Computed values

According to PBEsol on r²SCAN+rVV10 geometries, a free-standing (111) slab of cubic (Fm-3m) HfO<sub>2</sub> with 5 cation layers (NH groups replacing surface oxygen one for one, 2 per 44 Å² on each face) (remark: not checked against measurements; the film left that phase as it relaxed, and what it became depends on the search; the bare film was held to its symmetry) has a reaction energy relative to the bare film per O replaced by NH, with NH<sub>3</sub> consumed and H<sub>2</sub>O released (negative if favorable) of 0.763 eV.
At the one-shot HSE06 on r²SCAN+rVV10 orbitals and geometries level, a free-standing (001) film of 6 cation layers cut from polar orthorhombic (Pca21) Hf0.5Zr0.5O2 (polar axis c, Hf and Zr in alternate planes, with 2 H2O taken up on each face per 26 Å² cell, faces named by its polarization as cut) (remark: the same calculation in r2SCAN+rVV10 missed its lab check; the film left that phase as it relaxed, and what it became depends on the search; rough, as the bare film leaves this phase) shows an integral adsorption energy per H<sub>2</sub>O, starting from the uncovered film (negative for exothermic uptake) of -1.208 eV.